Calculated properties

formula	symmetry	system	functional	M_tot per cell [μ_B]	largest local magnetic moment (spin contribution) [μ_B]
rhombohedral NiMnLa2O6	-	Co_{Ni} center, on 1 of 4 sublattice sites	PBEsol	21	2.648
w-boron nitride	P6_3mc	Cr_{B} center, on 1 of 24 sublattice sites	LMBJ	3	2.661